compound & system & theory & remark & reactant adsorption energy before reaction (negative means binding) [eV] & E(product) − E(separated reactants) [eV] & reaction energy relative to the separated reactants, at the most favorable site found [eV] \\
\hline
bare α-quartz SiO2(0001), closed by siloxane bridges & etch step (*O)2SiF2 + H2O(g) → (*O)SiF2(OH) + *OH (H2O breaking the Si-O back bond; once the site has reacted with 2 HF), periodic surface cell, 1.44 nm² in area & r2SCAN+rVV10 & not checked against measurements & -0.35 & -0.21 & -0.34 \\